First-principles data

Sc4ZnAl3 (R-3m, #166) | r²SCAN | E_f -0.46 eV per atom
BaHgO2 (R-3m, #166) | r²SCAN | ΔE for O2 release 3.18 eV per molecule | relative mass loss Δm/m0 for the first O2 release step 4.3 %